## dehydrated amorphous SiO₂ with strained, exposed Si sites and 1.4 free OH/nm², C atom (in C2H6N; bonded to 3 H and N; one of 2 alike) of reacted SiH(NMe2)3 (split into C4H13N2Si (on O) and C2H6N (on Si)), coverage 0.69 × 10¹⁴ cm⁻²
PBEsol ΔSCF on r2SCAN+rVV10 geometries results
remark: its lab check passed, but had no case like this; one small patch, and a learned potential made the glass; the surface is metastable, as it has a lower form; other products may be lower
C 1s binding energy (referenced to the vacuum level of the adsorbate-free surface, calibrated to one measured line): 291.49 eV

## MoOBr₂/Mo(111) adsorption system
rev-vdW-DF2 results
ΔE_ZPE,ads: 0.03 eV
q_Bader(ads): -1.36 e
Δφ on adsorption at 1.2 nm² per adsorbate: 0.34 eV
highest adsorbate normal-mode frequency (harmonic approximation): 507 cm⁻¹

## zircon-type HfSiO₄, Snᵢ diffusion, path: the lowest for long-range travel along one line, charge +4
r2SCAN meta-GGA results
remark: not checked against measurements
barrier height for migration: 1.28 eV

## O interstitial near the amorphous SiO₂/amorphous InGaZnO₄ interface, 0.4 Å into the amorphous InGaZnO4 from interface 2, bonded to 1 O + 1 Si at charge +1, bonded to 1 Si + 1 Zn at charge -2, Fermi level at the VBM of amorphous InGaZnO4, against O2 molecules
HISS results
remark: one site in one model; not checked against measurements
E_f (q = +1): -0.04 eV

## N on O's site in amorphous In-Ga oxide (In:Ga = 1:2), mean over sites, Fermi level at the conduction band minimum, against ½N2 and ½O2
HSE06 hybrid DFT results
remark: a learned potential made the glass; not checked against measurements, and a related check on crystals missed
E_f (q = +1): 5.66 eV
E_f (q = -1): 3.57 eV

## gas-phase reaction GaCl2(OtBu) → GaCl2 + OtBu
PBE0-D3(BJ) results
Ga-O bond length to the leaving ligand in the reactant: 1.748 Å
Wiberg-Mayer bond order to the leaving group (total): 0.90
relaxed force constant of the breaking bond: 405 N/m
sum of Bader atomic charges over the leaving ligand in the reactant: -0.58 e
electronic bond dissociation energy without fragment relaxation: 363 kJ mol⁻¹

## amorphous Hf2Si2O5N2, reaction Hf-N + NH3 → Hf-NH2 + H-N of one molecule with one Hf-N bond, at one 2.01 Å bond picked for a low transition state and for a low product, with the attacked Hf bonded to 4 O and 2 N, and the leaving N to 2 Si and 1 Hf at angles of 121° and 138° to the bond
PBE0-D3(BJ) on r2SCAN+rVV10 geometries results
remark: barely checked against measurements; a learned potential made the glass; other bonds change too; probably about 0.2 eV too low, to judge by coupled cluster on molecules; the search is unsure in glasses with a metal; includes the molecule's move from another atom, where it may react more easily; the attacked bond doesn't fully break; a higher saddle may lie on the way
ΔE‡ relative to the molecule's lowest minimum beside the bond: 1.17 eV

## Mo₃Al [No. 223], Oᵢ diffusion, rate-limiting transition state for 3D diffusion, O with 4 Mo and 1 Al neighbors
r2SCAN meta-GGA results
minimum O-Mo distance: 1.93 Å
minimum O-Al distance: 2.08 Å
d(O–nearest ideal Mo site): 1.58 Å
oxygen hopping distance: 1.27 Å